Compound, Space group, Case, Method, Result
MgAu2F8, P21/c, "Cl substituting for F (site 1 of 4), 1 in 32", r2SCAN, substitution energy 1.71 eV
Cd3HgSe4, "Pmc21, orthorhombic", "(010) facet, 14.9 Å thin film", r2SCAN, surface energy 0.25 J/m^2